First-principles data

## RbEu3F10 (Fm-3m), absolute temperature 300 K
r2SCAN results
50% quantile of the κ_L-weighted phonon frequency distribution: 46 cm^-1
90% quantile of the κ_L-weighted phonon frequency distribution: 129 cm^-1